DFT results

## monoclinic HfO2 (space group P21/c), Sc on Hf's site next to Sc on Hf's site, charge -1, spin 1/2, about C1 symmetry, nucleus: O with 2 Sc at 2.14 to 2.17 Å and 1 Hf at 2.21 Å, with the most spin
HSE06 hybrid DFT results
remark: this charge is never the stable one
a_iso(¹⁷O): -43.1 MHz
electron–nuclear dipolar coupling constant T for ¹⁷O (A∥ = A_iso + 2T): -126 MHz
¹⁷O quadrupolar coupling constant CQ: -15.2 MHz
EFG asymmetry parameter η: 0.04
integrated spin magnetization in the atom's Voronoi volume: 0.863 electrons
s-orbital spin population in the atom's PAW sphere: 0.012 electrons

## beta-Ga2O3 (space group C2/m), Sn on Ga's site next to interstitial O, charge 0, spin 1/2, on the Ga site with 6 O at a mean 2.00 Å, about C1 symmetry, nucleus: O with 3 Ga at 1.84 to 1.93 Å, 2.15 Å from the atom with the most spin
PBEsol on HSE06 geometries results
remark: this charge is never the stable one
a_iso(¹⁷O): -46.8 MHz
electron–nuclear dipolar coupling constant T for ¹⁷O (A∥ = A_iso + 2T): -33.0 MHz
¹⁷O quadrupolar coupling constant CQ: 3.43 MHz
integrated spin magnetization in the atom's Voronoi volume: 0.197 electrons

## α-Al2O3, complex of a Ge-for-Al substitution and an O interstitial, charge 0, spin 1/2, about C1 symmetry, nucleus: O with 1 Ge at 1.84 Å, 1 O at 1.85 Å and 2 Al at 1.90 to 2.02 Å, part of the defect, 1.85 Å from the atom with the most spin
r2SCAN on HSE06 geometries results
remark: this charge is never the stable one; in a test radical the isotropic part was over 25% off the all-electron value
a_iso(¹⁷O): -87.9 MHz
electron–nuclear dipolar coupling constant T for ¹⁷O (A∥ = A_iso + 2T): -76.6 MHz

## monoclinic ZrO2 (space group #14), Cr-for-Zr substitution, charge -2, spin 2, about C1 symmetry, nucleus: O with 1 Cr at 2.12 Å and 3 Zr at 2.14 to 2.25 Å, 2.12 Å from the atom with the most spin
DD-PBE0 on HSE06 geometries results
a_iso(¹⁷O): 0.99 MHz
electron–nuclear dipolar coupling constant T for ¹⁷O (A∥ = A_iso + 2T): -0.62 MHz
¹⁷O quadrupolar coupling constant CQ: -1.06 MHz
integrated spin magnetization in the atom's Voronoi volume: 0.024 electrons